Simulation summary

According to PBEsol, CoVSi (No. 216) has a hole effective mass mh* harmonically averaged over directions of 0.688 m₀.

At the r2SCAN level, ordered Hg0.25Cd0.25Zn0.5S (No. 156) shows a theoretical widest band gap in the vicinity of the Fermi level of 1.148 eV and a theoretical electronic gap between occupied and empty levels of 1.148 eV.